First-principles data

* CoSi2, (553) surface, fluorite structure, unreconstructed, terrace ending in a whole Si-Co-Si layer, vicinal to (111), third lowest-energy edge termination in PBEsol at midway chemical potentials, whose least coordinated atom is Co with 4 neighbours, with 1 fewer Si atom per period than the crystal and its terraces would have: RPBE on rescaled PBEsol geometries (remark: not checked against measurements) work function φ 4.6 eV
* BMe3 adsorbed on Ru(0001), with a full layer of H in fcc hollows, coverage 0.99 per nm², intact: r2SCAN+rVV10 shortest nonbonded C···Ru distance between adsorbate C and surface Ru 3.85 Å, largest C-H bond length change upon adsorption 0.010 Å
* a-InGaZnO4 (cooling rate 3 K/ps), O atom (neighbours In at 2.05 Å (which has 5 O), In at 2.06 Å (4 O), In at 2.17 Å (5 O); 3.0 Å from the defect) at an O vacancy (charge +2; the missing O was bonded to 2 In, 1 Ga and 1 Zn; nearest metals In at 2.4 Å, In at 2.5 Å, Zn at 2.5 Å, Ga at 2.9 Å and Ga at 3.4 Å): r2SCAN with half a core hole (remark: such values missed their lab check; a learned potential made the glass) shift in the O K-edge absorption threshold with respect to the same atom without the defect -0.63 eV, shift in the center of gravity of the O K-edge absorption relative to the same atom without the defect -0.06 eV
* gas-phase dissociative electron attachment e⁻ + V(OMe)4 → V(OMe)3⁻ + OCH3: r2SCAN-D4//ωB97X-D3(BJ) (remark: not checked against measurements) reaction threshold energy from thermochemistry at 0 K 3.12 eV
* w-GaN:La with La at 4.17% of cation sites, fully relaxed Ga46La2N48 supercell, one special quasi-random structure: r2SCAN (remark: the same calculation in r2SCAN+rVV10 missed its lab check) high-frequency dielectric constant perpendicular to the c axis 5.60, ion-clamped dielectric constant parallel to c 5.74
* amorphous SiO2 surface bearing 4.1 OH groups per nm², Si2Cl6 adsorbed on a full inhibitor layer of (dimethylamino)trimethylsilane (bound by SiMe3(NMe2) + H* → SiC3H9* + C2H7N; 2.8 per nm²), less one molecule per cell,, 1.45 nm² of surface per supercell: transition-state theory on ωB97M-V//r2SCAN+rVV10 (remark: not checked against measurements; one patch of a glass that a learned potential made; the slab has a lower form; with estimated vibrations) log10 of the rate coefficient for molecular desorption in s⁻¹ at 250 °C 11.9, log10 of the rate coefficient for molecular desorption in s⁻¹ at 400 °C 13.0
* bare W(110), reaction MoO2Cl2 → MoO2Cl* + Cl* at a full inhibitor layer of butanal (bound by butanal → C4H7O* + ½ H2; 4.0 per nm²), less one molecule per cell,, 1.48 nm² cell: r2SCAN+rVV10 (remark: an unconfirmed saddle) TS bond length of the reacting Mo–Cl pair 2.74 Å, TS bond length of the reacting Mo–W pair 2.52 Å, TS bond length of the reacting Cl–W pair 2.60 Å
* molecular O2 at an interstitial site in a-Ga2O3, at a void-edge site hosting molecular O2 (S = 1) at q = 0, neither O coordinated to a metal, EF = EC, O2 gas reference: HSE06 (remark: a learned potential made the glass; not checked against measurements, and a related check on crystals missed; without dispersion; one site in one model) energy of formation for charge state 0 1.41 eV, energy of formation for charge state -1 0.36 eV, energy of formation for charge state -2 -0.68 eV
* amorphous In-Zn oxide (In:Zn = 1:3), O atom (bonded to 1 In and 3 Zn; 3.15 Å from the defect) at interstitial H (charge +1; as a hydroxyl; nearest metals Zn at 2.4 Å, Zn at 2.5 Å, Zn at 2.5 Å, Zn at 2.5 Å and In at 2.6 Å): r2SCAN (remark: such values missed their lab check; a learned potential made the glass) C_Q(¹⁷O) -1.51 MHz, EFG tensor asymmetry 0.29
* O-vacancy defect near the interface of an amorphous HfO2 film on amorphous In2O3, within non-crystalline In2O3, 6.5 Å from interface no. 1: TASK (remark: one site in one model; one charge is only metastable; the glass itself may hold the carrier; a lower structure may be missing; the same calculation in HSE06 missed its lab check) ε(+2/+1) − E_VBM, a-In2O3 2.17 eV
* the reaction SiH2OC(CF3)(CHC(CF3)(O))* → hfac* + SiH2* on Cu(111), hfac: hexafluoroacetylacetonate: optB88-vdW//rev-vdW-DF2 (remark: the same calculation in rev-vdW-DF2 missed its lab check; the top lies below the separated reactants or products) barrier height from the adsorbed reactant to the transition state 0.63 eV
* amorphous indium-zinc oxide (1:1 In:Zn), O atom (bonded to 3 In and 1 Zn at 1.90 to 2.32 Å), pristine structure from quench run 2: r2SCAN with semicore states (remark: such values missed their lab check; a learned potential made the glass) C_Q(¹⁷O) 1.45 MHz
* epitaxial Al0.25Ga0.75N constrained to the in-plane lattice of its GaN(0001) substrate, Ga atom (bonded to 4 N at 1.93 to 1.95 Å; 2.4 Å from the defect's centre; 6.1 Å into the GaN from the interface at the Ga face (0001) of GaN) at interstitial H (charge +1; 5.4 Å into the GaN from the interface at the N face (000-1) of GaN) in a stack: HSE06 (remark: one small model of the interface; the alloy is an ordered stand-in) Ga IAO charge (ground state) 0.87 e
* β-Si3N4(10-10) with 4.5 NH2 and 4.5 NH per nm², surface N atom (bonded to H and 2 Si; 2.2 Å below the surface's top heavy atom; one of 6 alike): PBEsol ΔSCF on r2SCAN+rVV10 geometries (remark: its lab check passed, but had no case like this) N 1s core ionization energy (vacuum-level reference, calibrated using one measured peak) 401.60 eV, N 1s chemical shift referenced to the substrate's own N 1s line 0.12 eV
* otherwise H-covered Si(001)-2×1, calculated in a cell of four dimers, reaction Cl* + H* → HCl(g) (recombinative desorption) at neighbouring atoms of two dimers in one row (Si-Cl and Si-H), slab model with a 1.18 nm² lateral cell: r2SCAN+rVV10 (remark: the saddle may be that of another motion) transition-state interatomic distance of the Cl–H bond made in the reaction 1.29 Å, transition-state interatomic distance of the Si–H bond broken in the reaction 4.30 Å, transition-state interatomic distance of the Si–Cl bond broken in the reaction 2.76 Å, lower bound on ν_imag at the transition state 92 cm⁻¹
* an isolated pair of neutral H and Os atoms, lowest electronic state found, head-on collision, by centre-of-mass energy: scalar-relativistic Hartree-Fock (remark: not checked against measurements) classical turning point at 300 eV 0.3728 Å, classical turning point at 1000 eV 0.2238 Å, classical turning point at 3000 eV 0.1301 Å